Computed values

| Formula | System | Theory | Remark | Distance of the leaving Si from the Si under attack [Å] | Separation between the Si under attack and the incoming molecule's attacking H [Å] | Distance between the molecule's attacking and transferred hydrogen atoms [Å] | Si···H distance (leaving atom to transferred atom) [Å] |
|---|---|---|---|---|---|---|---|
| a-SiOₓ (x = 1.5, Si$_{44}$O$_{66}$ model) | reaction Si-Si + H2 → Si-H + H-Si of one molecule with one Si-Si bond, at one 2.34 Å bond picked as typical, with the attacked Si bonded to 2 O and 2 Si, and the leaving Si to 4 Si at angles of 96°, 97° and 104° to the bond, in the product | r2SCAN+rVV10 | the glass is a bond-switching model | 3.34 | 1.47 | 3.73 | 1.51 |